Calculated properties

PET-OMat-S (machine-learned potential) gives Mn3Ru4Zn [R-3m] (remark: without LO-TO splitting) a highest optical phonon frequency at Γ of 244 cm^-1.

DFT (r2SCAN) predicts that Zr2Ir2Al3Ga [Cm] has a unit-cell parameter a of 9.720 Å, a lattice constant b of 4.178 Å, a unit-cell parameter c of 6.660 Å, a ρ_calc of 8.810 g/cm^3, an average nearest-neighbor distance of 2.575 Å and a conventional unit-cell parameter β of 90.26 °.

AM05 gives Sc3Ti5P8 [R-3m] (remark: doubtful: it includes the strain energy of another functional's geometry) an E_form of -1.27 eV per atom.

MACE-MPA-0 (machine-learned potential) predicts that K2MgCl2I2 [I4/mmm] has a bulk modulus of 18 GPa.

hybrid DFT (HSE06) gives Ca2TiSnPN3 [Pm] ((001) plane strained biaxially by -2.4%) a calculated Eg^dir of 0.776 eV, an energy relative to the unstrained structure of 12.71 meV atom⁻¹ and a mean in-plane stress (negative in compression) of -5.756 GPa.

SevenNet-0 (machine-learned potential) gives Pd2Co3Ni2 [R3m] an E_form of 0.10 eV per atom.

DFT (r2SCAN) predicts that Al2B2N3As [Imm2] has a hole effective mass (harmonic mean over directions) of 0.564 m_0.

DFT-LDA predicts that YIrFeB2 [I-4m2] has a D(E) averaged from about 0.2 eV below to about 0.2 eV above EF of 0.480 states/eV per atom.

DFT (PBEsol) predicts that Mg5SeTe4 [I-4] has a calculated Eg of 2.28 eV.

PET-OMat-S (machine-learned potential) gives PbSn4MgSe6 [P2/m] a volume per atom of 27.2 A^3/atom.

PET-OMat-S (machine-learned potential) gives NaCu3S2 [R-3m] (remark: without LO-TO splitting) a highest optical phonon frequency at Γ of 232 cm^-1.

vdW-DF2 gives WMoIrCu [Pmm2] (-1% uniaxial strain along [010]) a calculated Eg of 0.00 eV.

mBEEF gives TaRuCo2 [I4/mmm] ((001) plane strained biaxially by -1.6%) a D(E) averaged from about 0.2 eV below to about 0.2 eV above EF of 0.684 states/eV per atom and a Fermi velocity averaged over the Fermi surface of 3.523 10⁵ m/s.

HSE06+D3 gives C16H12N8Te2 [P-1] a calculated Eg of 2.77 eV.

TASK predicts that HfTa2S2Se4 [P3m1] (+1.5% biaxial strain in the (0001) plane) has a calculated Eg of 0.00 eV.

hybrid DFT (HSE06) gives CdSnP2 [P-4m2] a calculated Eg^dir of 0.760 eV and a median photon energy of the optical transitions of 4.522 eV. When CdSnP2 (chalcopyrite, I-42d) is measured, the band gap is 1.17 eV.

PET-MAD-S 1.6 (machine-learned potential) gives Sc4IrCu3 [I4/mmm] (I4/mmm atomic arrangement with 50% mixed pairs) a volume per atom of 16.9 A^3/atom.

DFT (r2SCAN) predicts that Cs4MgCdSi2 [C2/m] has a bulk modulus of 14 GPa.

SG4 gives SrRhNiBiSb [P4/nmm] a D(E) averaged from about 0.2 eV below to about 0.2 eV above EF of 0.718 states/eV per atom.

SCC-DFTB+LJ (tight binding) gives C34H16 [P21/c] an effective mass of electrons of 7.94 m_0.

DFT (r2SCAN) gives Sr4N4ClF [C2] (on the lattice of Ba4N4ClF) a calculated Eg of 0.00 eV.

r²SCAN+D4 gives CS2 [P6_3/mmc] (at 1.5 GPa) a D(E) averaged from about 0.2 eV below to about 0.2 eV above EF of 0.583 states/eV per atom.

rVV10 predicts that CuGa2S4 [P-3m1] has a ρ_calc of 3.847 g/cm^3, an average nearest-neighbor distance of 2.315 Å, a unit-cell parameter a of 3.678 Å, a unit-cell parameter c of 12.20 Å and a mean Cu-site bond distance (CN = 6) of 2.461 Å.

Hartree-Fock predicts that C16H28CuN2O2 [C2/c] (-2.25% biaxial strain in the (100) plane) has a maximum atom-resolved spin moment of 0.930 μB.

SG4 gives Ba5Bi2OSe [P4/mmm] a hole effective mass (harmonic mean over directions) of 0.155 m_0, a GH of 20.08 GPa, an E_Hill of 50.62 GPa, a single-crystal elastic constant C11 of 68.09 GPa and a single-crystal elastic constant C12 of 19.91 GPa.

DFT (r2SCAN) gives Rh2O3(II)-type Fe2O3 [Pbcn] (-1.5% biaxial strain in the (100) plane) a unit-cell parameter a of 7.589 Å, a lattice constant b of 5.026 Å, a unit-cell parameter c of 5.177 Å, a ρ_calc of 5.372 g/cm^3, an average nearest-neighbor distance of 1.962 Å and a shortest Fe nearest-neighbour distance of 1.961 Å. Experiment gives unstrained Fe2O3 (α (hematite), R-3c) a density of 5.26 g/cm³.

MS0 gives Hf2S3Te [C2/m] (remark: doubtful: the gap is so narrow that the bands may be crossed or inverted) a calculated Eg^dir of 0.198 eV.

DFT (r2SCAN) predicts that rutile VO2 [P4_2/mnm] (strained +1.5% in shear between [001] and [100]) has a D(E) averaged from about 0.2 eV below to about 0.2 eV above EF of 0.458 states/eV per atom, a degree of spin polarisation around EF of 100 %, a maximum atom-resolved spin moment of 0.957 μB, an energy relative to the unstrained structure of 0.902 meV atom⁻¹ and a shearing stress of 1.954 GPa.

GW (G0W0@PBE) predicts that Si [C2/m] ((010) plane strained biaxially by +1.2%) has a calculated Eg^dir of 1.287 eV. In experiments on unstrained Si (Fd-3m), the smallest direct gap is 3.4 eV (300 K).

OFR2 gives Cs2PdNiH6 [P-3m1] an E_form of -0.24 eV per atom.

SevenNet-l3i5 (machine-learned potential) predicts that Ba2SrBr6 [P-62m] has a bulk modulus of 30 GPa.

OFR2 predicts that Sr2Pd4Si3 [I-4m2] (remark: doubtful: it includes the strain energy of another functional's geometry) has an E_form of -0.67 eV per atom.